DFT results

Within GFN1-xTB (tight binding), CGe2Si2 in Imm2, #44 is found to have a bulk modulus B0 of 105 GPa. SrPbSSe in R3m, #160 was studied in GGA-PBEsol, where its bulk modulus B0 equals 53 GPa. Within GGA-PBEsol, V2Cu3Ir3 in P-6m2 is found to have a bulk modulus B0 of 267 GPa. CdHg3Te3Se in Cm was studied in PET-OMat-S (machine-learned potential), where its bulk modulus B0 equals 36 GPa.